Simulation summary

Ca2TiVO6 (P4/mmm) was studied in SCAN, where its net magnetic moment μ equals 0.10 Bohr magnetons per atom.
Within PBE, rhombohedral NaRuO2 (R-3m, rhombohedral) is found to have a net magnetic moment μ of 0.25 Bohr magnetons per atom.
rhombohedral AuCu3V4O12 (R-3, rhombohedral) was studied in r2SCAN, where its net magnetic moment μ equals 0.11 Bohr magnetons per atom.
Within HSE06, a nanosheet of MnPS3 (manganese phosphorus trisulfide) (at the lattice parameters of MnPSe3) is found to have a net magnetic moment μ of 1.00 Bohr magnetons per atom.
rhombohedral Gd2SeP (R-3m, rhombohedral) (+1% biaxial strain parallel to (0001)) was studied in PBE, where its net magnetic moment μ equals 0.00 Bohr magnetons per atom.
Within r2SCAN, monoclinic CsVSe2O6 (Cc, monoclinic) is found to have a net magnetic moment μ of 0.20 Bohr magnetons per atom.
Within PBE, orthorhombic Cs7CrAs4 (Pmn2_1, orthorhombic) is found to have a net magnetic moment μ of 0.00 Bohr magnetons per atom.
Within PBE, cubic RuCo3 (Pm-3m, cubic) is found to have a net magnetic moment μ of 0.90 Bohr magnetons per atom.
tetragonal HfVO4 (P-4m2, tetragonal) (at a pressure of 20 GPa) was studied in LDA+U, where its net magnetic moment μ equals 0.17 Bohr magnetons per atom.
Co3C (Pnma) was studied in r2SCAN, where its net magnetic moment μ equals 0.94 Bohr magnetons per atom.
In experiments on unstrained Ni2MnSn (L2_1 Heusler, Fm-3m), the saturation moment per atom is 1.05 μB. Heusler Ni2MnSn (Fm-3m) (-1.6% biaxial strain in the (111) plane) was studied in BLYP, where its net magnetic moment μ equals 0.97 Bohr magnetons per atom.
Within LDA, orthorhombic CoAuAg2 (Pmm2, orthorhombic) (at the lattice parameters of IrAuAg2) is found to have a net magnetic moment μ of 0.44 Bohr magnetons per atom.
Within HSE06, orthorhombic CuNiCl4 (Cmmm, orthorhombic) (remark: doubtful) is found to have a net magnetic moment μ of 0.17 Bohr magnetons per atom.
Within LDA, Mn2ZnS3 (Immm) (+4.5% uniaxial strain along [001]) (remark: not the ground state) is found to have a net magnetic moment μ of 1.37 Bohr magnetons per atom.
cubic TiSi2 (titanium disilicide) (Fm-3m, cubic) was studied in PBE, where its net magnetic moment μ equals 0.15 Bohr magnetons per atom.
Within LAK, cubic NdFeO3 (neodymium orthoferrite) (Pm-3m, cubic) (at a pressure of 15 GPa) (remark: not the ground state) is found to have a net magnetic moment μ of 1.39 Bohr magnetons per atom.
Within PBE, cubic MgNiCr4O8 (F-43m, cubic) (+2.4% biaxial strain parallel to (111)) is found to have a net magnetic moment μ of 0.88 Bohr magnetons per atom.
A nanosheet of VSSe (-0.5% in-plane biaxial strain) was studied in LDA, where its net magnetic moment μ equals 0.00 Bohr magnetons per atom.
Within PBE, CrVO4-type PVO4 (Cmcm, orthorhombic) (ferromagnetic (001) planes stacked antiferromagnetically) is found to have a net magnetic moment μ of 0.00 Bohr magnetons per atom.
monoclinic FeNi3B3 (Cc, monoclinic) (+0.8% biaxial strain parallel to (001)) was studied in PBE, where its net magnetic moment μ equals 0.18 Bohr magnetons per atom.
rhombohedral Cu6MnO8 (R-3m, rhombohedral) was studied in PBEsol, where its net magnetic moment μ equals 0.19 Bohr magnetons per atom.
rhombohedral W3Mo3Co7 (R3m, rhombohedral) (under uniaxial strain of +3% in the [0001] direction) was studied in LDA, where its net magnetic moment μ equals 0.11 Bohr magnetons per atom.
Within PBEsol, cubic CuO2 (copper peroxide) (Fd-3m, cubic) (at a pressure of 8 GPa) is found to have a net magnetic moment μ of 0.00 Bohr magnetons per atom.
Within r2SCAN, orthorhombic Mn2SO4 (Pnma, orthorhombic) is found to have a net magnetic moment μ of 0.00 Bohr magnetons per atom.